Computed values

At the DFT-r2SCAN level, high-temperature clinoenstatite (MgSiO3) in C2/c shows a principal component of the electric field gradient at the silicon site of -4.03 ×10²¹ V/m² and a (V_xx − V_yy)/V_zz at the Si site of 0.40.
At the DFT-r2SCAN level, AlMnW in I4mm shows a ΔE_f of -0.01 eV/atom.
According to DFT-r2SCAN, La3Pd4Al7 in C2/m has a R(450 nm) of 54 %, a R(550 nm) of 59 %, a R(633 nm) of 62 % and a R(650 nm) of 63 %.
At the DFT-r2SCAN level, AsCaCo2Ge in I4mm shows a mean Ca Bader volume of 13.1 Å³, a mean Co Bader volume of 13.7 Å³, a mean Ge Bader volume of 19.3 Å³ and a mean As Bader volume of 21.1 Å³.
According to r2SCAN+rVV10, Pt3STe4Y8 in R-3m has a real part of the relative permittivity at 633 nm of 4.9 and an imaginary dielectric function ε_2(633 nm) of 3.5.
At the DFT-r2SCAN level, CoIO8Sc2 in Cmmm shows a ΔE_f of -1.96 eV/atom.
According to r2SCAN+rVV10, UTi3S8 in C2/m has a N(E_F) of 0.39 per eV per atom.
At the DFT-r2SCAN level, O6Tl2UZr in Fm-3m shows an energy above hull (E_hull) of 51 meV/atom, a cohesive energy of 5.90 eV/atom, a ρ of 9.18 g/cm^3 and a SOC-corrected formation energy of -2.653 eV/atom.